1. black ZnP2: r2SCAN computed widest gap near the Fermi level 0.967 eV, computed gap between filled and empty levels 0.967 eV; vs measured: band gap = 1.6 eV (black modification (type 2), single crystal, 2 K, from D exciton series, E perpendicular to c)
2. GaIn9Mg2 in P4/mmm, No. 123, neutral In interstitial (In_i), supercell of 24 atoms: AM05 (remark: doubtful) density of states within about 0.4 eV of the Fermi level 0.391 states/eV per atom
3. CdSiPAs in Cc, No. 9, (010) slab, t_film = 4.1 Å: r2SCAN surface energy 0.59 J/m2
4. InSc2Mg in Cmcm, No. 63: optB88-vdW density of states within about 0.4 eV of the Fermi level 0.835 states/eV per atom
5. Cd3HgS3Se in Cm: r2SCAN hole mass (harmonic mean over directions) 0.268 m_e
6. Ni6FeGe in P4/mmm, No. 123, Co substituting for Fe (Co_Fe), 1 in every 4 substituted: r2SCAN+rVV10 density of states within about 0.4 eV of the Fermi level 0.666 states/eV per atom, spin polarisation near the Fermi level -53.98 %, net spin moment of the cell 24.32 μB, largest spin moment on one atom 3.267 μB
7. ZnTe in Pmmn, (010) surface, 13.2 Å film: BEEF-vdW (remark: doubtful: it includes the strain energy of another functional's geometry) surface energy 0.13 J/m2; vs measured: ZnTe (F-43m): surface energy = 0.56 J/m² ((110) face, fracture energy, fracture experiments)
8. AuPt8 in Immm, No. 71: EAM (force field) shear modulus (Hill average) 52.61 GPa, Young's modulus (Hill average) 148.0 GPa, Poisson's ratio (Hill average) 0.407, longitudinal speed of sound in a polycrystal 3.971 km/s, transverse speed of sound in a polycrystal 1.574 km/s, elastic Debye temperature 214.0 K